Computed values

Crystal & Space group & Case & Theory & Remark & net spin magnetic moment per cell [μB] & Largest local spin magnetic moment μ_spin [μB] \\
\hline
InAl5As3Sb3 & P3m1 & Pb substituting for In, 1 in 4 & r2SCAN0 & doubtful & 0.000 & 0.000 \\
TiCoPtAl & R3m, No. 160 & Ni-for-Pt substitution, 1 in 8 & MS0 & - & 0.003 & 1.660 \\
RaB2PbO6 & R-3 & neutral F interstitial, 30-atom cell & r2SCAN+rVV10 & - & 1 & 0.116 \\
Na2MgH4S2O8 & P-1 & As substituting for O (site 4 of 4), 1 in 16 & rev-vdW-DF2 & - & 1 & 0.329 \\